| Compound | Symmetry | Method | Formation energy [eV/atom] |
|---|---|---|---|
| ZrRuSi | #189 | PBEsol | -1.0 |
| RbAsSe₂ | #14 | r2SCAN+rVV10 | -0.7 |